Calculated properties

* monoclinic zirconium dioxide (P2$_1$/c, #14), nearest-neighbor Ge$_{Zr}$–V$_{O}$ pair, charge +1, spin 1/2, on the O site with 3 Zr at a mean 2.09 Å, about C1 symmetry, nucleus: Zr with 7 O at 2.06 to 2.28 Å, 3.72 Å from the atom with the most spin: HSE06 (remark: this charge is never the stable one; the isotropic part lacks core polarization) b(⁹¹Zr) (axial hf coupling, A∥ = a + 2b) -0.69 MHz